DFT results

* TaNb11 [Immm], (001) surface, 4.9 Å film: vdW-DF2 density of states within about 0.2 eV of the Fermi level 0.975 states/eV per atom
* Ir$_{2}$Ni$_{3}$ [R-3m]: r2SCAN density of states within about 0.2 eV of the Fermi level 1.078 states/eV per atom, spin polarisation near the Fermi level -37.43 %, largest spin moment on one atom 0.924 μB
* (001)-oriented PtCu$_{2}$ surface [I4$_{1}$/amd], 5.6 Å film: PBEsol density of states within about 0.2 eV of the Fermi level 0.806 states/eV per atom
* SrRh$_{2}$Zn, (11-20)-oriented film, about 11 Å thick (on the ordered crystal's own axes), with Ir for the outermost Rh: vdW-DF3-opt1 density of states within about 0.2 eV of the Fermi level 0.885 states/eV per atom